First-principles data

- an extra Al atom in hydrogenated amorphous silicon carbonitride (SiCN:H) with 39% H, charge 0, mean over cells' lowest sites: HSE06 on r²SCAN geometries (remark: not checked against measurements; the glass is a bond-switching model; charge or spin leaves the guest in some cells) insertion energy relative to an isolated Al atom -2.53 eV
- AlSc [Pm-3m], Cl bound to the Al vacancy, Cl coordinated by 1 Al and 4 Sc, vacancy formation energy included, Cl referenced to Cl2 gas and removed Al to elemental Al: r²SCAN+rVV10 on rescaled r²SCAN geometries (remark: not checked against measurements) solution energy without ZPE correction 0.06 eV, solution energy E_sol with r²SCAN ZPE 0.09 eV
- SiO2 glass with six Si atoms per OH group (represented by Si36O75H6), one CO2 molecule, guest in the most stable position of one cell, its centre 3.02 Å from the nearest atom of the empty glass, nearest guest–host pair O–O at 2.83 Å: rev-vdW-DF2 on r²SCAN+rVV10 geometries (remark: not checked against measurements; the glass is a bond-switching model) solution energy (relative to the free gas, negative if bound) -0.31 eV
- molybdenum disilicide [I4/mmm], Ru on the Si site, rich conditions defined by equilibrium with the elemental solids or by vacancy formation energies falling to zero, other intermetallic or compound phases disregarded: DFT-r2SCAN (remark: not checked against measurements; may not be converged with the cell's size) heat of solution of bulk ruthenium at the Mo-rich limit 2.85 eV, heat of solution of bulk ruthenium at the Si-rich limit 3.55 eV
- tungsten [Im-3m], C in an interstitial position, C at the most stable site, with 6 W neighbors, diamond reference: DFT-r2SCAN (remark: this method missed its lab check on heats of solution) solution energy without ZPE correction 2.02 eV
- organosilicate glass (SiCOH) with one methyl group to three Si (modelled as Si30C10O55H30), one HCl molecule, at one cell's lowest site, centred 2.44 Å from the nearest atom of the undisturbed glass, closest contact H to O 1.92 Å: PBE0-D3(BJ) on r²SCAN+rVV10 geometries (remark: not checked against measurements; the glass is a bond-switching model) solution energy (relative to the free gas, negative if bound) -0.45 eV
- Os [P63/mmc], Cu on Os's site: DFT-r2SCAN (remark: not checked against measurements) E_sol(Cu) vs. bulk Cu 1.41 eV
- aluminum [Fm-3m], one hydrogen atom captured by a single vacancy, H neighboring 3 Al, incl. vacancy formation, μ_H from H2(g): PBEsol on rescaled r²SCAN geometries (remark: not checked against measurements) solution energy without ZPE correction 1.01 eV, solution energy E_sol with r²SCAN ZPE 1.05 eV